First-principles data

Ac2SeSBr2 in P-4m2 was studied in r2SCAN+D3(BJ), where its orientationally averaged effective hole mass (harmonic average) equals 0.821 mₑ. Cs$_{2}$LiScCl$_{6}$ in P$\bar{3}$m1 was studied in r2SCAN, where its orientationally averaged effective hole mass (harmonic average) equals 2.102 mₑ. Within r2SCAN+D3(BJ), W$_{3}$MoSO$_{7}$ in Pm is found to have an orientationally averaged effective hole mass (harmonic average) of 0.589 mₑ, a frequency of the highest optical mode at Γ in the computed cell of 729.8 cm^-1 and a W$_{3}$MoS$_{8}$–W$_{3}$MoO$_{8}$ mixing energy (Pmm2 endmembers as reference) of 36.45 meV atom⁻¹. BaSr3Hf4O12 in P4/mmm was studied in PBEsol (remark: doubtful), where its orientationally averaged effective hole mass (harmonic average) equals 1.436 mₑ. AcAgOSe in P4/nmm was studied in r2SCAN, where its orientationally averaged effective hole mass (harmonic average) equals 0.478 mₑ. Within r2SCAN, RbLuRuH$_{6}$ in F$\bar{4}$3m (remark: doubtful) is found to have an orientationally averaged effective hole mass (harmonic average) of 4.418 mₑ. Within LDA, ordered ZnS$_{0.25}$Se$_{0.5}$Te$_{0.25}$ in Amm2 is found to have an orientationally averaged effective hole mass (harmonic average) of 0.207 mₑ, an isotropic shear modulus μ (Hill approximation) of 30.59 GPa, an aggregate Young's modulus Y (VRH) of 79.90 GPa, a frequency of the highest optical mode at Γ in the computed cell of 295.6 cm^-1, a Voigt-Reuss-Hill Poisson ratio ν$_{VRH}$ of 0.306 and a speed of sound (longitudinal, polycrystalline) of 4.511 km/s. ordered Mg$_{0.75}$Cd$_{0.25}$O in P3m1 was studied in vdW-DF3-opt1, where its orientationally averaged effective hole mass (harmonic average) equals 1.157 mₑ. Within r2SCAN, Rb$_{2}$InBiBr$_{6}$ in R3 is found to have an orientationally averaged effective hole mass (harmonic average) of 0.233 mₑ and a frequency of the highest optical mode at Γ in the computed cell of 149.3 cm^-1. Within GAM, RbCdP in P63/mmc is found to have an orientationally averaged effective hole mass (harmonic average) of 0.097 mₑ, an isotropic shear modulus μ (Hill approximation) of 17.68 GPa, an aggregate Young's modulus Y (VRH) of 43.29 GPa, a C11 of 74.59 GPa and a C12 of 24.27 GPa. Within TASK, ordered Cd$_{0.5}$Hg$_{0.5}$S$_{0.25}$Se$_{0.75}$ in P3m1 is found to have an orientationally averaged effective hole mass (harmonic average) of 0.204 mₑ. Within r2SCAN+D3(BJ), Li$_{2}$LaAlO$_{4}$ in I$\bar{4}$2m (remark: doubtful) is found to have an orientationally averaged effective hole mass (harmonic average) of 2.678 mₑ.